trigonal HgZnSi2O6 (P3m1) / r²SCAN / volume: 10.5 Å³ per atom